CoNiGeSi (space group P2<sub>1</sub>/m, No. 11)
functional: GGA-PBE
d<sub>min</sub>(Si–first shell): 2.258 Å
first-shell Si bond distance (max.): 2.386 Å